We ran r2SCAN on KPb5AlO12 [C2/m] and found that its bulk modulus B is 75 GPa.

We ran HSE06 on Zn2P2O7 (zinc diphosphate) [C2/c] and found that its net magnetic moment μ is 0.00 μB/atom.

We ran r²SCAN+rVV10 on a neutral tellurium vacancy defect (Vac(Te)) in Ba4Sb2Te [Cc] and found that its vacancy-induced change in total magnetic moment is 0.00 μB.

We ran r²SCAN+rVV10 on KB2C4N [P1] and found that its formation energy is -0.44 eV per atom.